Computed values

[r²SCAN+rVV10] Mo (110), bare, reaction Hacac → C5H7O2* + H* (by C-H scission; Hacac = acetylacetone (enol)), A = 1.12 nm² per cell (remark: this method missed its lab check on barriers): surface reaction barrier starting from the adsorbed state = 0.21 eV, transition-state energy relative to the separated reactants = -2.71 eV
[HSE06] a Ga dangling bond (backed by three N) near the interface of Al2SiO5 on GaN(0001), 0.9 Å into the GaN from interface 1, the Ga face, (0001), of GaN against Al2SiO5, total charge 0, reaction: Ga• + HF → Ga-F + H (remark: one path at one site in one model; not checked against measurements): ΔE_IS vs. DB⁰ + HF(g) = 1.30 eV, energy of the transition state with respect to the neutral dangling bond plus free HF = 1.45 eV, relative energy of the final state (zero: separated neutral dangling bond and HF gas molecule) = 0.87 eV, reaction energy for infinitely separated reactants and products = 0.61 eV